{"formula": "HfNbSn", "sg": "I4/mmm", "case": "face: (1 1 2)", "xc": "r2SCAN", "γ_(112) for the most stable termination [J/m^2]": 1.51, "Φ_(112) (most stable termination) [eV]": 4.31}
{"formula": "MnPd6Bi", "sg": "P4/mmm, no. 123", "case": "face: (1 1 2)", "xc": "r2SCAN+rVV10", "γ_(112) for the most stable termination [J/m^2]": 1.23, "Φ_(112) (most stable termination) [eV]": 4.59}